DFT results

When the reaction SiH4(g) + H* → SiH3* + H2(g) (exchange with a surface group; the molecule's Si atom gives one of its own H atoms to the leaving group, and takes the surface's) at a surface Si atom on H-passivated Si(001)-(2×1) with +1.5% biaxial in-plane strain (cell cross-section 2.44 nm² parallel to the surface) is calculated with ωB97M-V//r2SCAN+rVV10 (remark: not checked against measurements), the reactant adsorption energy (negative if bound) is -0.28 eV, the reaction energy after desorption of the gaseous product, relative to the separated reactants is -0.09 eV, the energy of reaction from isolated reactants to adsorbed products, before any product desorbs is -0.13 eV and the energy cost of desorbing the gaseous product from the surface is 0.04 eV.
We ran rev-vdW-DF2//r2SCAN+rVV10 on the etch step (*O)3Si(OH) + HF(g) → (*O)2SiF(OH) + *OH (HF breaking the Si-O back bond) on amorphous SiO₂ bearing 2.1 trimethylsiloxy groups and 2.1 OH groups per nm² (at the silicon atom originally bound to oxygen at 1.60, 1.61, 1.62 and 1.65 Å, with the 1.60 Å bond being cleaved, 1.45 nm² slab model) (remark: not checked against measurements; one patch of a glass that a learned potential made; one site of one small amorphous model) and found that its E_ads of the reactant (negative if bound) is -0.44 eV, its relative energy of the product (separated reactants = 0) is 0.55 eV and its energy of reaction from isolated reactants to product at the most favorable site sampled is -0.61 eV.
We ran ωB97M-V//r2SCAN+rVV10 on the reaction SiH4(g) + H* → SiH3* + H2(g) (exchange with a surface group; the two bonds swap partners) at a surface Ge atom next to Si on H/Si(001)-(2×1) (cell cross-section 2.36 nm² parallel to the surface) (remark: not checked against measurements) and found that its reactant adsorption energy (negative if bound) is -0.27 eV, its reaction energy after desorption of the gaseous product, relative to the separated reactants is -0.24 eV, its energy of reaction from isolated reactants to adsorbed products, before any product desorbs is -0.29 eV and its energy cost of desorbing the gaseous product from the surface is 0.05 eV.
When the reaction C2H4(g) → C2H4* (addition to dangling bonds; one C atom bonds to each site) at the two atoms of one dimer (bare Ge and bare Ge) on clean Ge(001)-(2×1) surface (cell cross-section 2.56 nm² parallel to the surface) is calculated with r2SCAN+rVV10 (remark: not checked against measurements), the reactant adsorption energy (negative if bound) is -0.74 eV and the product energy referenced to the separated reactants is -1.42 eV.